trigonal Co2Fe7 (0001) [P-3m1] (21.8 Å thick layer) was studied in DFT (PBEsol), where its work function equals 4.1 eV. tetragonal AgPd2Ti2 (100) [P4/mbm] (3.7 Å thick layer) was studied in DFT (r2SCAN), where its work function equals 4.1 eV.